Formula; Symmetry; System; Method; Remark; Surface energy per unit area [J m⁻²]
(001)-oriented MgGeO3 surface; C2/m, no. 12; 11.5 Å film; DFT-r2SCAN; doubtful: it includes the strain energy of another functional's geometry; 1.46
(001)-oriented Ba2IrO4 surface; I4/mmm, no. 139; 6.5 Å film; DFT-r2SCAN; -; 0.49
LaNbO4; I41/a; (001) surface, 5.7 Å film; PET-OMAD-S+D3(BJ) (machine-learned potential); -; 0.66
(001)-oriented LiAlSi surface; P4/nmm, no. 129; 19.9 Å film; DFT-PBE; doubtful: it includes the strain energy of another functional's geometry; 0.37
(11-20)-oriented hexagonal Li3P surface; -; 6.3 Å film; DFT-r2SCAN; doubtful: it includes the strain energy of another functional's geometry; 0.84
(010)-oriented Al4P2AsSb surface; Cm, no. 8; 6.1 Å film; DFT-PBE; -; 0.71
FePt2Hg; P4/mmm; (110) surface, 8.1 Å film; SevenNet-0 (machine-learned potential); -; 0.60
AlGa2N3; Imm2; (100) surface, 4.7 Å film; DFT-r2SCAN; -; 2.28
(11-20)-oriented ZnGeN2 surface; R3m, no. 160; 6.4 Å film; DFT-PBEsol; -; 1.30
(110)-oriented RuCoPtNi surface; P4mm, no. 99; 5.6 Å film; DFT-PBEsol; -; 2.80
(11-20)-oriented HfZrN2 surface; P-6m2, no. 187; 7.9 Å film; DFT-PBEsol; -; 2.83
(100)-oriented PtBi2 surface; I4/mmm, no. 139; 6.8 Å film; DFT-PBEsol; -; 0.70